## rock-salt NbC in Fm-3m
PET-OMAD, quasi-harmonic to first order, on a structure that the potential relaxed and DFT didn't results
thermal expansion coefficient along the c axis at 300 K from a machine-learned potential: 8.7 ppm/°C
measured: linear thermal expansion coefficient 6.7 10⁻⁶/K (fcc)

## orthorhombic Hf3Ir2Si3 in No. 63
a learned potential, quasi-harmonic to first order, on a structure that the potential relaxed and DFT didn't results
thermal expansion coefficient along the c axis at 300 K from a machine-learned potential: 8.9 ppm/°C

## orthorhombic LiNi2CrO4 in No. 65
a learned potential, quasi-harmonic to first order, on a structure that the potential relaxed and DFT didn't results
thermal expansion coefficient along the c axis at 300 K from a machine-learned potential: 9.3 ppm/°C

## OsTe2 in Pa-3
a learned potential, quasi-harmonic to first order, on a structure that the potential relaxed and DFT didn't results
thermal expansion coefficient along the c axis at 300 K from a machine-learned potential: 6.1 ppm/°C

## Zr3V2Sn3B in P63/mcm
a learned potential, quasi-harmonic to first order, on a structure that the potential relaxed and DFT didn't results
thermal expansion coefficient along the c axis at 300 K from a machine-learned potential: 8.9 ppm/°C

## hexagonal LuPdAs in No. 194
a learned potential, quasi-harmonic to first order, on a structure that the potential relaxed and DFT didn't results
thermal expansion coefficient along the c axis at 300 K from a machine-learned potential: 14.9 ppm/°C

## cubic La3Ni3Sb4 in No. 220
a learned potential, quasi-harmonic to first order, on a structure that the potential relaxed and DFT didn't results
thermal expansion coefficient along the c axis at 300 K from a machine-learned potential: 12.7 ppm/°C

## Tm4IrHg3 in P4/mmm
a learned potential, quasi-harmonic to first order, on a structure that the potential relaxed and DFT didn't results
thermal expansion coefficient along the c axis at 300 K from a machine-learned potential: 10.4 ppm/°C

## LiNi2FeO4 in I4/mmm
a learned potential, quasi-harmonic to first order, on a structure that the potential relaxed and DFT didn't results
thermal expansion coefficient along the c axis at 300 K from a machine-learned potential: 12.4 ppm/°C

## Pd2Ga in Pnma
a learned potential, quasi-harmonic to first order, on a structure that the potential relaxed and DFT didn't results
thermal expansion coefficient along the c axis at 300 K from a machine-learned potential: 12.4 ppm/°C

## Ti2PbC MAX phase
a learned potential, quasi-harmonic to first order, on a structure that the potential relaxed and DFT didn't results
thermal expansion coefficient along the c axis at 300 K from a machine-learned potential: 9.4 ppm/°C

## trigonal NiAlSi2 in No. 156
a learned potential, quasi-harmonic to first order, on a structure that the potential relaxed and DFT didn't results
thermal expansion coefficient along the c axis at 300 K from a machine-learned potential: 7.5 ppm/°C

## cubic LaO2H in No. 198
a learned potential, quasi-harmonic to first order, on a structure that the potential relaxed and DFT didn't results
thermal expansion coefficient along the c axis at 300 K from a machine-learned potential: 5.1 ppm/°C

## orthorhombic V5B3C in No. 63
a learned potential, quasi-harmonic to first order, on a structure that the potential relaxed and DFT didn't results
thermal expansion coefficient along the c axis at 300 K from a machine-learned potential: 3.7 ppm/°C

## orthorhombic LaBeC5 in No. 38
a learned potential, quasi-harmonic to first order, on a structure that the potential relaxed and DFT didn't results
thermal expansion coefficient along the c axis at 300 K from a machine-learned potential: -0.5 ppm/°C

## tetragonal Ca2MgRh5Si2 in No. 127
a learned potential, quasi-harmonic to first order, on a structure that the potential relaxed and DFT didn't results
thermal expansion coefficient along the c axis at 300 K from a machine-learned potential: 13.2 ppm/°C

## cubic MgPd6BBi in No. 216
a learned potential, quasi-harmonic to first order, on a structure that the potential relaxed and DFT didn't results
thermal expansion coefficient along the c axis at 300 K from a machine-learned potential: 12.1 ppm/°C

## cubic DyPd2Cd in No. 225
a learned potential, quasi-harmonic to first order, on a structure that the potential relaxed and DFT didn't results
thermal expansion coefficient along the c axis at 300 K from a machine-learned potential: 14.6 ppm/°C

## hexagonal HfZr5 in No. 189
a learned potential, quasi-harmonic to first order, on a structure that the potential relaxed and DFT didn't results
thermal expansion coefficient along the c axis at 300 K from a machine-learned potential: 9.1 ppm/°C

## orthorhombic ThIrB2 in No. 62
PET-MAD, quasi-harmonic to first order, on a structure that the potential relaxed and DFT didn't results
thermal expansion coefficient along the c axis at 300 K from a machine-learned potential: 9.0 ppm/°C

## NiAs-type VP in P63/mmc
a learned potential, quasi-harmonic to first order, on a structure that the potential relaxed and DFT didn't results
thermal expansion coefficient along the c axis at 300 K from a machine-learned potential: 2.8 ppm/°C

## orthorhombic MgMnB4 in No. 55
a learned potential, quasi-harmonic to first order, on a structure that the potential relaxed and DFT didn't results
thermal expansion coefficient along the c axis at 300 K from a machine-learned potential: 10.6 ppm/°C

## LaPdGe in Imm2
a learned potential, quasi-harmonic to first order, on a structure that the potential relaxed and DFT didn't results
thermal expansion coefficient along the c axis at 300 K from a machine-learned potential: 5.4 ppm/°C

## CaPt4Ge12 in Im-3
a learned potential, quasi-harmonic to first order, on a structure that the potential relaxed and DFT didn't results
thermal expansion coefficient along the c axis at 300 K from a machine-learned potential: 8.8 ppm/°C